Simulation summary

At the HSE06 level, SrAsH (P2_1/m) shows a theoretical band-gap energy of 1.24 eV.

According to PET-OMAD-S (machine-learned potential), Be2HgZnTe4 (Pmm2) has a frequency of the lowest Γ-point optical mode (negative values denote imaginary frequencies) of 34.91 cm⁻¹.